Computed values

| formula | system | method | remark | height gained by the departing fragment at t = 456.04 fs [angstrom] |
|---|---|---|---|---|
| m-HfO2(-111) surface, modified from bare by replacing O with 2 Cl (3.1 nm⁻²) | recoil ejection of Hf from the surface, kick along the outward normal to the Hf atom, which has 5 Hf-O and 1 Hf-Cl bonds to the surface and lies 2.63 Å below the highest atom, 1.31 nm² cell at 0 K, one trajectory after a recoil of 22.56 eV, the departing fragment being the kicked atoms with any ligands that hung on them, less any that have broken away | r²SCAN molecular dynamics | may be off, as the trajectory didn't conserve energy well | 6.51 |